DFT results

[ωB97M-V/SMD//B3LYP-D4] the aqueous oxidation of the Si-Si bond of SiH2-SiH2 in the ring SiH2(SiH2)3 (a cluster model of amorphous silicon) by HO2⁻, 3 further explicit waters, etchant at 1 mol/L, an alternative to the lowest path found, multistep oxidation (remark: this method missed its lab check): Gibbs free energy barrier at 25 °C (largest rise from the reactants or any preceding minimum) = 43.6 kJ mol⁻¹